Crystal & Space group & Functional & Remark & E_form [eV per atom] \\
\hline
orthorhombic Bi2O5 & #65 & MACE-MPA-0 (machine-learned potential) & - & -0.75 \\
orthorhombic ordered LiGa0.5Al0.5Ge & #46 & PET-OMat-S (machine-learned potential) & - & -0.29 \\
orthorhombic BaO7Pb2Zr & #74 & DFT (PBEsol) & - & -1.92 \\
IrCo2NiAl4 & P4/mmm & r2SCAN meta-GGA & doubtful: it includes the strain energy of another functional's geometry & -0.73 \\
Cu4As2S & P4/mmm & DFT (PBE) & - & 0.22 \\
cubic GeRb4S4 & #215 & DFT (PBEsol) & - & -0.98 \\
ScBiO3 & R3c & DFT (PBEsol) & - & -2.42 \\
tetragonal Al3MnN & #123 & DFT-LDA & doubtful: it includes the strain energy of another functional's geometry & -0.18 \\